Computed values

the gas-phase dissociative electron attachment e⁻ + Si(NMe2)2(OEt) → Si(NMe2)2 + OEt⁻
functional: ωB97M-V//ωB97X-D3(BJ)
remark: not checked against measurements
0 K thermochemical threshold energy: 1.18 eV

the gas-phase ion-pair formation e⁻ + RuCpH(CO) → RuCp(CO)⁺ + H⁻ + e⁻
functional: PBE0-D3(BJ)//ωB97X-D3(BJ)
remark: not checked against measurements
0 K thermochemical threshold energy: 8.80 eV

the gas-phase dissociative electron attachment e⁻ + dioxane → C4H7O2 (SMILES [CH]1COCCO1) + H⁻, parent molecule: 1,4-dioxane
functional: CCSD(T)//ωB97X-D3(BJ)
remark: not checked against measurements
0 K thermochemical threshold energy: 3.40 eV

the gas-phase dissociative ionization e⁻ + SiCl(OH)3 → Si(OH)3 + Cl⁺ + 2 e⁻
functional: PBE0-D3(BJ)//ωB97X-D3(BJ)
remark: not checked against measurements
0 K thermochemical threshold energy: 17.94 eV

Rh(PF3)⁻ formation through loss of neutral PF3 in DEA to gaseous Rh(PF3)2
functional: B2GP-PLYP-D3(BJ)//ωB97X-D3(BJ)
remark: not checked against measurements
0 K thermochemical threshold energy: -0.08 eV

gas-phase dissociative electron attachment e⁻ + AlH(tBu) → AlH⁻ + tBu
functional: ωB97M-V//ωB97X-D3(BJ)
remark: not checked against measurements
0 K thermochemical threshold energy: 1.22 eV

the gas-phase dissociative electron attachment e⁻ + SiMe(CF3) → Si(CF3)⁻ + CH3
functional: r2SCAN-D4//ωB97X-D3(BJ)
remark: not checked against measurements
0 K thermochemical threshold energy: 0.99 eV

gas-phase ion-pair formation e⁻ + WO2(NMe2) → WO2⁻ + NMe2⁺ + e⁻
functional: ωB97M-V//ωB97X-D3(BJ)
remark: not checked against measurements; a ground state's spin is unsure; the ion is taken intact, though it has a lower isomer
0 K thermochemical threshold energy: 10.95 eV

electron-induced heterolytic dissociation Co(CO)3 → Co(CO)2⁻ + CO⁺ in the gas phase
functional: ωB97M-V//ωB97X-D3(BJ)
remark: not checked against measurements; a ground state's spin is unsure; spin-contaminated
0 K thermochemical threshold energy: 14.66 eV

electron-impact fragmentation of RhF(OH) gas into the positive ion RhF⁺ and the negative ion OH⁻
functional: B2GP-PLYP-D3(BJ)//ωB97X-D3(BJ)
remark: not checked against measurements
0 K thermochemical threshold energy: 10.82 eV

O⁻ production by DEA to gas-phase RuO2I2 with RuOI2 as the neutral fragment
functional: CCSD(T)//ωB97X-D3(BJ)
remark: not checked against measurements; some of this molecule's thresholds have a large triples correction; a ground state's spin is unsure
0 K thermochemical threshold energy: 2.87 eV

electron-impact fragmentation of InF(OH)2 gas into the positive ion InF(OH)⁺ and the negative ion OH⁻
functional: B2GP-PLYP-D3(BJ)//ωB97X-D3(BJ)
remark: not checked against measurements
0 K thermochemical threshold energy: 10.06 eV

CF3⁻ formation through loss of neutral SH in DEA to gaseous CF3SH, parent molecule: trifluoromethanethiol
functional: B2GP-PLYP-D3(BJ)//ωB97X-D3(BJ)
remark: not checked against measurements
0 K thermochemical threshold energy: 1.49 eV

the gas-phase dissociative electron attachment e⁻ + SnCl3(NC4H8) → SnCl2(NC4H8) + Cl⁻, ligand: pyrrolidino
functional: ωB97M-V//ωB97X-D3(BJ)
remark: not checked against measurements
0 K thermochemical threshold energy: -0.42 eV

H atom elimination from FSO3H upon gas-phase electron capture to leave the OSFO2⁻ anion, parent molecule: fluorosulfonic acid
functional: r2SCAN-D4//ωB97X-D3(BJ)
remark: not checked against measurements
0 K thermochemical threshold energy: -0.54 eV

the gas-phase ion-pair formation e⁻ + GeMe(OH)2 → Ge(OH)2⁺ + CH3⁻ + e⁻
functional: CCSD(T)//ωB97X-D3(BJ)
remark: not checked against measurements
0 K thermochemical threshold energy: 10.70 eV

gas-phase dissociative electron attachment e⁻ + AuMe(PH3) → Au(PH3) + CH3⁻
functional: B2GP-PLYP-D3(BJ)//ωB97X-D3(BJ)
remark: not checked against measurements
0 K thermochemical threshold energy: 3.27 eV

gas-phase dissociative ionization e⁻ + PCl2(OSiMe3) → PCl2 + OSiMe3⁺ (rearranged) + 2 e⁻
functional: B2GP-PLYP-D3(BJ)//ωB97X-D3(BJ)
remark: not checked against measurements
0 K thermochemical threshold energy: 10.36 eV

the gas-phase ion-pair formation e⁻ + MnI(CO)4 → Mn(CO)4⁺ + I⁻ + e⁻
functional: PBE0-D3(BJ)//ωB97X-D3(BJ)
remark: not checked against measurements; a ground state's spin is unsure
0 K thermochemical threshold energy: 6.82 eV

gas-phase electron-impact dissociative ionization IrH2F + e⁻ → H⁺ + IrHF + 2e⁻
functional: ωB97M-V//ωB97X-D3(BJ)
remark: not checked against measurements; a ground state's spin is unsure
0 K thermochemical threshold energy: 16.54 eV

Cl atom elimination from SbCl5 upon gas-phase electron capture to leave the SbCl4⁻ anion
functional: CCSD(T)//ωB97X-D3(BJ)
remark: not checked against measurements
0 K thermochemical threshold energy: -1.93 eV

gas-phase dissociative ionization e⁻ + 2-C5F8 → CF3CFCCCF3 + F⁺ + 2 e⁻, parent molecule: octafluoro-2-pentyne
functional: PBE0-D3(BJ)//ωB97X-D3(BJ)
0 K thermochemical threshold energy: 21.60 eV

the gas-phase ion-pair formation e⁻ + Se(SiMe3)F → Se(SiMe3)⁺ + F⁻ + e⁻
functional: r2SCAN-D4//ωB97X-D3(BJ)
remark: not checked against measurements
0 K thermochemical threshold energy: 8.41 eV

gas-phase dissociative ionization e⁻ + IrMeF → IrF⁺ + CH3 + 2 e⁻
functional: r2SCAN-D4//ωB97X-D3(BJ)
remark: not checked against measurements; a ground state's spin is unsure
0 K thermochemical threshold energy: 12.27 eV

AlF(OH)⁺ + OH + 2e⁻ channel in electron ionization of gas-phase AlF(OH)2
functional: PBE0-D3(BJ)//ωB97X-D3(BJ)
remark: not checked against measurements
0 K thermochemical threshold energy: 13.29 eV

the gas-phase dissociative electron attachment e⁻ + NSi2H6 → SiH3NSiH2⁻ + H, parent molecule: disilylaminyl radical
functional: PBE0-D3(BJ)//ωB97X-D3(BJ)
remark: not checked against measurements
0 K thermochemical threshold energy: 0.64 eV

Ru⁺ + Cl⁻ ion-pair channel in gas-phase electron–RuCl collisions
functional: B2GP-PLYP-D3(BJ)//ωB97X-D3(BJ)
remark: not checked against measurements; an atom's spin-orbit lowering may be too small
0 K thermochemical threshold energy: 7.31 eV

ZrF3⁻ formation through loss of neutral OH in DEA to gaseous ZrF3(OH)
functional: ωB97M-V//ωB97X-D3(BJ)
remark: not checked against measurements
0 K thermochemical threshold energy: 4.52 eV

gas-phase dissociative electron attachment e⁻ + TMDSO → (CH3)2SiHOSiH(CH2)CH3⁻ + H, parent molecule: 1,1,3,3-tetramethyldisiloxane
functional: ωB97M-V//ωB97X-D3(BJ)
remark: not checked against measurements
0 K thermochemical threshold energy: 2.94 eV

the gas-phase ion-pair formation e⁻ + BMe2(NHtBu) → BMe(NHtBu)⁺ + CH3⁻ + e⁻
functional: B2GP-PLYP-D3(BJ)//ωB97X-D3(BJ)
remark: not checked against measurements
0 K thermochemical threshold energy: 9.76 eV

the gas-phase dissociative electron attachment e⁻ + SbH2Me → SbHMe + H⁻
functional: r2SCAN-D4//ωB97X-D3(BJ)
remark: not checked against measurements
0 K thermochemical threshold energy: 2.05 eV

the gas-phase ion-pair formation e⁻ + HNEtMe → NEtMe⁺ (rearranged) + H⁻ + e⁻, parent molecule: ethylmethylamine
functional: PBE0-D3(BJ)//ωB97X-D3(BJ)
remark: not checked against measurements
0 K thermochemical threshold energy: 8.46 eV